Computed values

When a C atom (in C16H41HfN4; bonded to 3 H and C; C-C 1.52 Å) of reacted Hf(NEt2)4 (turned into C16H41HfN4 (with H from the slab, on O)) on amorphous SiO2 bearing 4.1 OH groups per square nanometer (coverage 0.34 per nm²) is calculated with r²SCAN ΔSCF on r²SCAN+rVV10 geometries (remark: its lab check passed, but had no case like this; one small patch, and a learned potential made the glass; the surface is metastable, as it has a lower form; other products may be lower), the C 1s XPS binding energy referred to the vacuum level of the surface before adsorption and calibrated to a single measured peak is 289.19 eV.
We ran RPBE ΔSCF on r²SCAN+rVV10 geometries on a C atom (in C7H9; bonded to 3 C, and to Ru of the surface) of the adsorbed product of the step Ru(EtCp)2 → Ru(EtCp)* + EtCp* on Ru(0001) surface with a 1/4 ML p(2×2) oxygen adlayer in hcp hollow sites (coverage 0.99 per nm²) (remark: its lab check passed, but had no case like this; the product may have lower forms) and found that its Fermi-referenced C 1s XPS binding energy calibrated to a single measured peak is 284.32 eV.